First-principles data

r²SCAN predicts that an In atom (bonded to 5 O; to 6 O without the defect; 3.41 Å from the defect) at an O vacancy holding one H (charge +1; as H on metal; the missing O was bonded to 3 In; nearest metals In at 2.1 Å, In at 2.2 Å, In at 2.5 Å, Zn at 3.1 Å and Zn at 3.1 Å) in amorphous In-Zn mixed oxide with a molar In-to-Zn ratio of 2:1 (remark: not checked against measurements; a learned potential made the glass; without the cell's charged background, about 0.2 eV higher per unit of positive charge; with the core hole its sign may differ) has an In 1s binding energy shift in the initial-state approximation, relative to the In mean in the pristine film of 0.43 eV and an In 1s binding energy shift in the initial-state approximation, relative to the same atom without the defect of 0.23 eV. r²SCAN predicts that an In atom (bonded to 6 O; to 5 O without the defect; 2.63 Å from the defect) at interstitial H (charge +1; as a hydroxyl; nearest metals In at 2.6 Å, Zn at 2.7 Å, In at 2.7 Å, Ga at 2.7 Å and In at 3.0 Å) in a-InGaZnO (In:Ga:Zn = 2:1:2) (remark: not checked against measurements; a learned potential made the glass; without the cell's charged background, about 0.2 eV higher per unit of positive charge; with the core hole its sign may differ) has an In 1s binding energy shift in the initial-state approximation, relative to the In mean in the pristine film of -0.07 eV and an In 1s binding energy shift in the initial-state approximation, relative to the same atom without the defect of 0.34 eV. r²SCAN gives an In atom (bonded to 5 O; 3.53 Å from the defect) at an O vacancy holding two H (charge 0; as two H on metals; the missing O was bonded to 4 In; nearest metals In at 2.2 Å, In at 2.2 Å, In at 2.2 Å, In at 2.4 Å and In at 3.7 Å) in amorphous In-Ga mixed oxide with a molar In-to-Ga ratio of 3:1 (remark: not checked against measurements; a learned potential made the glass; with the core hole its sign may differ) an In 1s binding energy shift in the initial-state approximation, relative to the In mean in the pristine film of 0.37 eV and an In 1s binding energy shift in the initial-state approximation, relative to the same atom without the defect of -0.02 eV. r²SCAN gives an In atom (bonded to 6 O; 2.93 Å from the defect) at an O vacancy with one H 2.3 Å away (charge -1; as H on metal; the missing O was bonded to 1 In and 2 Ga; the metals nearest to the vacant site are Ga at 1.5 Å, Zn at 1.6 Å, Zn at 2.3 Å, Ga at 2.5 Å and Ga at 3.0 Å) in am-InGaZnO₄ (remark: not checked against measurements; a learned potential made the glass; metals trap two of the electrons, and in HSE06 such forms are almost never as stable as charge +1; without the cell's charged background, about 0.2 eV higher per unit of positive charge; with the core hole its sign may differ) an In 1s binding energy shift in the initial-state approximation, relative to the In mean in the pristine film of 0.26 eV and an In 1s binding energy shift in the initial-state approximation, relative to the same atom without the defect of 0.22 eV. r²SCAN gives an In atom (bonded to 5 O; 3.44 Å from the defect) at interstitial H (charge +1; as a hydroxyl; nearest metals In at 2.4 Å, Zn at 2.6 Å, In at 2.6 Å, In at 2.9 Å and Ga at 3.0 Å) in a-InGaZnO (In:Ga:Zn = 3:1:1) (remark: not checked against measurements; a learned potential made the glass; without the cell's charged background, about 0.2 eV higher per unit of positive charge; with the core hole its sign may differ) an In 1s binding energy shift in the initial-state approximation, relative to the In mean in the pristine film of 0.29 eV and an In 1s binding energy shift in the initial-state approximation, relative to the same atom without the defect of -0.03 eV. r²SCAN gives an In atom (with a share of the trapped electrons; neighbours O at 2.12, 2.16, 2.29 and 2.34 Å; nearest metal In at 3.02 Å; 2.07 Å from the defect) at an O vacancy holding one H (charge -1; as H on metal; the missing O was bonded to 2 In and 1 Ga; nearest metals In at 2.0 Å, In at 2.1 Å, Ga at 2.1 Å, Zn at 2.7 Å and Zn at 3.2 Å) in amorphous In-Ga-Zn oxide (In:Ga:Zn = 2:1:1) (remark: not checked against measurements; a learned potential made the glass; it may ionize in a larger cell; metals trap two of the electrons, and in HSE06 such forms are almost never as stable as charge +1; without the cell's charged background, about 0.2 eV higher per unit of positive charge; with the core hole its sign may differ) an In 1s binding energy shift in the initial-state approximation, relative to the In mean in the pristine film of 0.04 eV and an In 1s binding energy shift in the initial-state approximation, relative to the same atom without the defect of -0.08 eV. r²SCAN gives an In atom (bonded to 5 O; 3.70 Å from the defect) at interstitial H (charge +1; as a hydroxyl; nearest metals In at 2.4 Å, In at 2.7 Å, In at 2.8 Å, In at 2.9 Å and In at 3.7 Å) in am-In₂O₃ (remark: not checked against measurements; a learned potential made the glass; without the cell's charged background, about 0.2 eV higher per unit of positive charge; with the core hole its sign may differ) an In 1s binding energy shift in the initial-state approximation, relative to the In mean in the pristine film of 0.05 eV and an In 1s binding energy shift in the initial-state approximation, relative to the same atom without the defect of 0.31 eV. r²SCAN predicts that an In atom (bonded to 6 O; 3.95 Å from the defect) at an O vacancy (charge 0; the missing O was bonded to 3 In; nearest metals In at 1.5 Å, In at 2.3 Å, In at 2.8 Å, In at 3.8 Å and In at 3.9 Å) in a-InGaZnO (In:Ga:Zn = 4:1:1) (remark: not checked against measurements; a learned potential made the glass; includes a lasting rearrangement of the glass; with the core hole its sign may differ) has an In 1s binding energy shift in the initial-state approximation, relative to the In mean in the pristine film of -0.54 eV and an In 1s binding energy shift in the initial-state approximation, relative to the same atom without the defect of -0.21 eV.